Simulation summary

r²SCAN run on rocksalt zirconium(III) nitride [Fm-3m], dilute hafnium-on-zirconium substitution finished: solution energy referenced to the solute chemical potential at saturation = 0.19 eV, solute-induced volume change = -0.9 Å³ per solute atom, strongest solute–vacancy binding energy among neighboring sites = 0.04 eV
r²SCAN run on cementite-type Cr3C, dilute-limit Mn incorporation (remark: it replaces Cr) finished: solution energy referenced to the solute chemical potential at saturation = 0.00 eV, solute-induced volume change = 0.9 Å³ per solute atom, μ_solute = 2.5 Bohr magnetons
r²SCAN run on Y5Pd2In4 [Pbam], dilute-limit Cr incorporation (remark: it replaces In) finished: solution energy referenced to the solute chemical potential at saturation = 0.64 eV, solute-induced volume change = -1.9 Å³ per solute atom, μ_solute = 4.0 Bohr magnetons
r²SCAN run on BaAu3Ge [P4/nmm], dilute Si solute (remark: it replaces Ge) finished: solution energy referenced to the solute chemical potential at saturation = -0.03 eV, solute-induced volume change = -4.2 Å³ per solute atom
r²SCAN run on famatinite-type Cu3AsSe4, dilute-limit Si incorporation (remark: it replaces As) finished: solution energy referenced to the solute chemical potential at saturation = -0.09 eV, solute-induced volume change = -8.6 Å³ per solute atom
r²SCAN run on G-phase MnAl12, dilute-limit Cu incorporation (remark: it replaces Al) finished: solution energy referenced to the solute chemical potential at saturation = 0.80 eV, solute-induced volume change = -4.7 Å³ per solute atom
r²SCAN run on Ir3Se8 [R-3], dilute-limit Si incorporation (remark: it replaces Se) finished: solution energy referenced to the solute chemical potential at saturation = -0.15 eV, solute-induced volume change = -4.0 Å³ per solute atom
r²SCAN run on Pd3Te2 [Cmcm], dilute-limit Sn incorporation (remark: it replaces Te) finished: solution energy referenced to the solute chemical potential at saturation = 0.49 eV, solute-induced volume change = -2.4 Å³ per solute atom
r²SCAN run on TaRhGe [Pnma], dilute Te solute (remark: it replaces Ge) finished: solution energy referenced to the solute chemical potential at saturation = 1.73 eV, solute-induced volume change = 7.6 Å³ per solute atom
r²SCAN run on NiPt3Si4 [P21/m], dilute Ga solute (remark: it replaces Si) finished: solution energy referenced to the solute chemical potential at saturation = -0.07 eV, solute-induced volume change = 1.0 Å³ per solute atom
r²SCAN run on beta-divanadium nitride [P-31m], dilute-limit In incorporation (remark: it replaces V) finished: solution energy referenced to the solute chemical potential at saturation = 3.58 eV, solute-induced volume change = 8.1 Å³ per solute atom
r²SCAN run on SnGe7 [P-43m], dilute B solute on Ge's site finished: solution energy referenced to the solute chemical potential at saturation = 1.04 eV, solute-induced volume change = -23.9 Å³ per solute atom